DFT results

Calculations on Zn(aminopyrazine)(pyrazine)SiF6 with r2SCAN-D4 yield a xenon binding strength of 29.9 kJ/mol.